The reaction [C6H13S]* + MoO2Cl2 → Cl* + [C6H13S]MoO2Cl at a full inhibitor layer of hexanethiol (bound by HexSH → C6H13S* + ½ H2; 5.6 per nm²) on clean (100) surface of TiN (cell footprint 1.78 nm², gas pressure set to 10 Pa) was studied in transition-state theory on rev-vdW-DF2//r2SCAN+rVV10 (remark: not checked against measurements; from a constrained structure, not a true saddle; the top may be a constrained point on the way into the layer; with estimated vibrations), where its log10 of the reaction probability per collision (400 °C) equals -20.1. Within r2SCAN, a Zn atom (bonded to 4 O; 2.62 Å from the defect) at interstitial H (charge -1; as H on metal; nearest metals Zn at 1.7 Å, In at 1.8 Å, Zn at 2.6 Å, Ga at 3.2 Å and Zn at 3.2 Å) in amorphous InGaZnO_x (In/Ga/Zn molar ratio 1/1/4) (remark: not checked against measurements; a learned potential made the glass; usually not the lowest form at this charge; without the cell's charged background, about 0.2 eV higher per unit of positive charge; with the core hole its sign may differ) is found to have an initial-state Zn 1s binding-energy shift (relative to its element's mean in the defect-free film) of 0.06 eV and an initial-state Zn 1s binding-energy shift (relative to the same atom without the defect) of 0.43 eV. Within scalar-relativistic PBE0, an isolated pair of neutral Pd and Te atoms (lowest electronic state found, relative to the separate atoms) (remark: not checked against measurements) is found to have an interaction energy (1.4 Å apart) of 43.94 eV, an interaction energy (1.5 Å apart) of 26.99 eV, an interaction energy (1.6 Å apart) of 16.06 eV, an interaction energy (1.8 Å apart) of 4.414 eV, an interaction energy (2 Å apart) of -0.315 eV and an interaction energy (2.2 Å apart) of -1.990 eV. Within r2SCAN+rVV10, a free-standing (-111) film of 3 cation layers cut from monoclinic (P21/c) HfO2 (in-plane lattice relaxed, with areas as cut, bare) (remark: the same calculation in HSE06 missed its lab check; the k-mesh can miss a band edge) is found to have an ionisation energy (from the bulk band edge, mean of both faces) of 7.27 eV. gaseous InO⁻ (anion of: indium monoxide) was studied in ωB97M-V//ωB97X-D3(BJ), where its ground-state spin multiplicity equals 1. an extra Mn atom in amorphous SiO2 (charge +1, mean over cells) was studied in r2SCAN (remark: a learned potential made the glass), where its Bader charge of Mn (at the transition state of migration) equals 0.97 e, its net spin moment (at the transition state of migration) equals 6 μB, its distance from Mn to its nearest atom (at the transition state of migration) equals 2.30 Å and its strain energy of the glass (at the transition state of migration) equals 0.52 eV. An In atom (with a share of the trapped electrons; neighbours O at 2.08, 2.11 and 2.27 Å; nearest metal Ga at 2.65 Å; 1.47 Å from the defect) at an O vacancy holding one H (charge -1; as H on metal; the missing O was bonded to 1 In and 2 Ga; nearest metals In at 1.5 Å, Ga at 1.7 Å, Ga at 2.7 Å, Ga at 3.5 Å and In at 3.7 Å) in a-InGaO (In:Ga = 1:1) was studied in r2SCAN ΔSCF (remark: not checked against measurements; a learned potential made the glass; metals trap two of the electrons, and in HSE06 such forms are almost never as stable as charge +1; without the cell's charged background, about 0.2 eV higher per unit of positive charge), where its core-level In 3d binding-energy shift (relative to its element's mean in the defect-free film) equals -0.30 eV. The etch step *WF4 + *F → WF5(g) (the W is an adatom, and takes F from the terrace) on (110) surface of tungsten carrying 0.9 F per nm² on the terrace (surface area of 1.13 nm² per cell) was studied in r2SCAN+rVV10 (remark: not checked against measurements; the open-shell product is less sure), where its reaction energy (to the separated products) equals 4.92 eV, its desorption energy of the gaseous product equals 4.24 eV and its desorption energy of the gaseous product (from its lowest adsorbed form found) equals 4.32 eV. Within RPBE//rev-vdW-DF2, the dissociation of star-shaped C4* into CCC* and C* on Si-terminated CoSi2(111) (star-C4: three bare carbon atoms around a fourth) (remark: the surface itself rearranges) is found to have an activation barrier from the adsorbed reactant of 1.27 eV. Within HSE06 on r2SCAN geometries, cubic ceria [#225] (fluorite structure, (111)[11-2] shear, other stress components relaxed) (remark: the same calculation in r2SCAN missed its lab check; in r2SCAN an instability sets in before the peak) is found to have an ideal shear strength (estimated at r2SCAN's peak strain) of 16.4 GPa. the gas-phase dissociative ionization e⁻ + Ga(acac) → Ga + acac⁺ (rearranged) + 2 e⁻ (acac: acetylacetonato) was studied in PBE0-D3(BJ)//ωB97X-D3(BJ) (remark: not checked against measurements), where its thermochemical threshold energy at 0 K equals 12.62 eV. Within r2SCAN+rVV10, Gd-doped layered hexagonal Ga0.75Sc0.25N (16.7% of cation sites, layers held flat) (fully relaxed, single Ga28Sc12Gd8N48 SQS) (remark: not checked against measurements) is found to have a lattice constant a of 3.536 Å and a lattice constant c of 4.683 Å. The reaction O-Si(SiCl3)Cl2* + H2O + H2O → O-Si(SiCl3)Cl(OH)* + HCl + H2O (co-reactant's ligand exchange; following O-H* + Si2Cl6 → O-Si(SiCl3)Cl2* + HCl; the grafted Si is bonded to one O of the surface; SiCl3 = trichlorosilyl) on α-cristobalite SiO2(101) with single silanols (one OH per surface Si) at 4.9 per nm² (A = 1.63 nm² per surface cell) was studied in transition-state theory on ωB97M-V//r2SCAN+rVV10 with a CCSD(T) cluster correction (remark: r2SCAN+rVV10 missed its lab check on barriers; the products lie above the transition state), where its log10 of the rate constant of crossing the barrier in s⁻¹ (from the adsorbed state, 100 °C) equals 1.5, its log10 of the rate constant of crossing the barrier in s⁻¹ (from the adsorbed state, 200 °C) equals 3.5, its log10 of the rate constant of crossing the barrier in s⁻¹ (from the adsorbed state, 300 °C) equals 4.7 and its log10 of the rate constant of crossing the barrier in s⁻¹ (from the adsorbed state, 400 °C) equals 5.6. Within B2GP-PLYP-D3(BJ)//ωB97X-D3(BJ), the gas-phase dissociative electron attachment e⁻ + InMe2(OSiMe3) → InMe2⁻ + OSiMe3 (remark: not checked against measurements) is found to have a thermochemical threshold energy at 0 K of 3.08 eV. Within CCSD(T)//ωB97X-D3(BJ), gas-phase GeH2Br fragmenting into GeH2 and atomic bromine (remark: not checked against measurements) is found to have a bond dissociation energy at 0 K of 2.39 eV. A gain peak (mostly the umbrella of CH3 bonded to Si) in the infrared difference spectrum (after less before, reacting groups only, field normal to the surface, 20 cm-1 line width) of the step Si-H* + SiMe3(NMe2) → Si-SiMe3* + HNMe2 on H–Si(110) (one Si–H bond per surface Si) (in-plane cell area of 1.3 nm²) was studied in r2SCAN+rVV10 (remark: not checked against measurements; this method's intensities are noisy on Si and Ge, and weak ones by twofold or more; the product may have lower forms), where its infrared intensity gained (per cell, as that of one line of the same height) equals 6.3 km/mol. one Mo atom on a substrate-free InSe single layer with an isolated Se vacancy in the uppermost Se plane was studied in r2SCAN+rVV10 (remark: not checked against measurements; a trap on the path costs more to leave; from below, a trap on the path costs more to leave; the highest hop lies on one face, not in the crossing; leaving the opening costs more), where its barrier to pass through the sheet from where it lands (from above) equals 1.17 eV and its barrier to pass through the sheet from where it lands (from below) equals 0.14 eV. Within LAK on r2SCAN geometries, a Zn atom (bonded to 4 O at 1.88 to 2.03 Å) in a-InZnO (In:Zn = 2:1) (pristine structure from quench run 1) (remark: such values missed their lab check; a learned potential made the glass) is found to have a quadrupole coupling C_Q of ⁶⁷Zn of 31.0 MHz. Within ωB97M-V/SMD//B3LYP-D4, Ge–Si hydrolysis (cluster: GeH3-SiH3, model for: SiGe, reagent and solvent: water) (microsolvated by 3 additional waters, in pure water, direct adduct-free channel) (remark: this method missed its lab check; ωB97M-V's barriers for Ge and SiGe are far above those from measured etch rates) is found to have a Gibbs energy barrier at 25 °C (largest rise from the reactants or any minimum reached first) of 195.6 kJ/mol and a log10 of the Eyring rate per bond in s⁻¹ (25 °C, in pure water) of -21.5. loss of one H atom from adsorbed CH3C(CH2)N to the surface, forming CH2C(CH2)N* and H*, on Si-terminated NiSi2(111) was studied in harmonic transition-state theory on RPBE//rev-vdW-DF2, where its log10 of the forward rate constant in s⁻¹ (200 °C) equals 2.1, its log10 of the forward rate constant in s⁻¹ (300 °C) equals 3.9, its log10 of the forward rate constant in s⁻¹ (400 °C) equals 5.2 and its log10 of the backward rate constant in s⁻¹ (300 °C, per site at unit coverages) equals 3.9. Within r2SCAN, an O atom (bonded to 2 In and 2 Ga; 3.40 Å from the defect) at an O vacancy holding one H (charge -1; as H on metal; the missing O was bonded to 1 In and 3 Ga; nearest metals In at 2.0 Å, Ga at 2.1 Å, Ga at 2.2 Å, Ga at 2.4 Å and Ga at 3.2 Å) in a-InGaO (In:Ga = 1:2) (remark: not checked against measurements; a learned potential made the glass; metals trap two of the electrons, and in HSE06 such forms are almost never as stable as charge +1; without the cell's charged background, about 0.2 eV higher per unit of positive charge; with the core hole its sign may differ) is found to have an initial-state O 1s binding-energy shift (relative to its element's mean in the defect-free film) of 0.40 eV and an initial-state O 1s binding-energy shift (relative to the same atom without the defect) of 0.18 eV. Within PBEsol, aluminum- and gadolinium-doped Pca2_1 ZrO2 with the two dopants on 6.25% and 6.25% of the cation sites respectively and 3.12% of the O sites vacant for charge compensation (fully relaxed, single Zr28Al2Gd2O62 SQS) (remark: not checked against measurements; a more distorted form of the stress-free polar phase is lower) is found to have a lattice constant a of 5.270 Å, a lattice constant b of 5.065 Å and a lattice constant c of 5.083 Å. Within r2SCAN + transition-state theory, V_O defect in amorphous InGaZnO4 generated with a cooling rate of 3 K/ps (number of atoms: 168, sample index: 3) (remark: a learned potential made the glass; not checked against measurements) is found to have a log10 of the defect's diffusivity in cm²/s (at 100 °C, Fermi level at the conduction band minimum, with trapping at charge 0) of -17.7, a log10 of the defect's diffusivity in cm²/s (at 200 °C, Fermi level at the conduction band minimum, with trapping at charge 0) of -14.3, a log10 of the defect's diffusivity in cm²/s (at 300 °C, Fermi level at the conduction band minimum, with trapping at charge 0) of -12.2 and a log10 of the defect's diffusivity in cm²/s (at 400 °C, Fermi level at the conduction band minimum, with trapping at charge 0) of -10.6. the reaction MoCl5* → MoCl4* + Cl* on Mo(110) precovered with 6.2 O per nm² (1.12 nm² cell) was studied in harmonic transition-state theory on optB88-vdW//rev-vdW-DF2 (remark: the same calculation in rev-vdW-DF2 missed its lab check on clean surfaces' barriers; the layer rearranges into a higher form than its reference, and a lower one may exist; it may split as it lands; the saddle has no imaginary mode on a rigid slab; may be too fast, as any rise to the separated fragments isn't counted), where its log10 of the forward rate constant in s⁻¹ (200 °C) equals 11.8, its log10 of the forward rate constant in s⁻¹ (300 °C) equals 12.0 and its log10 of the forward rate constant in s⁻¹ (400 °C) equals 12.0. the reaction Co(acac)* → Co(CH3C(O)CHC(CH2)O)* + H* on Al/Co-terminated CoAl(110) (acac: acetylacetonate) was studied in RPBE//rev-vdW-DF2 (remark: this method puts whole depositions too far uphill; the program warned about an electronic state), where its reaction energy (each species adsorbed separately) equals -0.51 eV. Within r2SCAN ΔSCF, an O atom (of a hydroxyl; neighbours Ga at 1.86 Å (which has 4 O), Ga at 1.87 Å (4 O); H at 1.046 Å; 1.05 Å from the defect) at interstitial H (charge -1; as a hydroxyl; nearest metals Ga at 2.4 Å, Ga at 2.4 Å, In at 2.6 Å, In at 2.6 Å and Ga at 3.0 Å) in amorphous InGaZnO_x (In/Ga/Zn molar ratio 1/3/2) (remark: a learned potential made the glass; it may ionize in a larger cell; metals trap two of the electrons, and in HSE06 such forms are almost never as stable as charge +1; without the cell's charged background, about 0.2 eV higher per unit of positive charge) is found to have a core-level O 1s binding-energy shift (relative to its element's mean in the defect-free film) of 1.31 eV. Within B2GP-PLYP-D3(BJ)//ωB97X-D3(BJ), the gas-phase dissociative ionization e⁻ + Ge(dmamp)2 → Ge(dmamp) + dmamp⁺ (rearranged) + 2 e⁻ (dmamp: 1-dimethylamino-2-methyl-2-propoxo) (remark: not checked against measurements) is found to have a thermochemical threshold energy at 0 K of 8.82 eV. Within r2SCAN+rVV10, a zero-bias MIM junction of FE Hf0.5Zr0.5O2(111) (Pca2_1) with Ru(0001) on both sides (6 cation planes thick, ordered alloy, hcp Ru strained to fit the film, abrupt single-domain model, polarization counted from cubic fluorite, polarized from bottom to top, with one added H atom just above cation plane 4 from the bottom (by its place in the cubic fluorite), one per 45 Å², neutral cell) (remark: not checked against measurements) is found to have a distance from the added H to the nearest O (after relaxation) of 0.97 Å and a distance from the added H to the nearest Hf (after relaxation) of 2.41 Å. A Zn atom (bonded to 4 O at 1.96 to 2.02 Å) in amorphous InGaZnO_x (In/Ga/Zn molar ratio 5/1/6) (pristine structure from quench run 3) was studied in r2SCAN with semicore states (remark: such values missed their lab check; a learned potential made the glass; the sign means little, as η is near 1), where its quadrupole coupling C_Q of ⁶⁷Zn equals 14.8 MHz. An O atom (neighbours In at 2.10 Å (which has 5 O), In at 2.15 Å (6 O), In at 2.26 Å (6 O)) in In2O3 (amorphous) (pristine, quenched model 2, 1 eV broadening, energies calibrated against the measured ZnO peak) was studied in r2SCAN with half a core hole (remark: not checked against measurements; a learned potential made the glass), where its peak cross-section of the O K-edge absorption (1st of 3 peaks) equals 0.97 Mb, its peak cross-section of the O K-edge absorption (2nd of 3 peaks) equals 1.02 Mb and its peak cross-section of the O K-edge absorption (3rd of 3 peaks) equals 0.39 Mb. Within rev-vdW-DF2, a bilayer of GaSe-type In2SSe (Se-In-In-S from the bottom) on InSe sliding from AbbA BaaB to AbbA CbbC stacking (stacking written from the bottom layer up, anion sites capitalized, lattice mismatch fully accommodated by strain) (remark: not checked against measurements; sensitive to the choice of valence shells) is found to have an interlayer binding energy (in AbbA CbbC stacking) of 16.13 meV/Å², a sliding barrier (out of AbbA CbbC stacking) of 21.54 meV per unit cell, a sliding barrier per area (out of AbbA CbbC stacking) of 1.559 meV/Å², a sliding barrier (out of AbbA BaaB stacking) of 15.13 meV per unit cell and a peak interlayer shear stress (out of AbbA CbbC stacking) of 340 MPa. the aqueous cleavage of the Si-N bond of Si(OH)3-NHSi(OH)3 (a cluster model of silicon nitride) by water (3 further explicit waters, in pure water, an alternative to the lowest path found, associative path) was studied in ωB97M-V/SMD//B3LYP-D4 (remark: this method missed its lab check; ωB97M-V's Si-N barriers are far below those from measured etch rates), where its Gibbs energy barrier at 25 °C (largest rise from the reactants or any minimum reached first) equals 77.2 kJ/mol.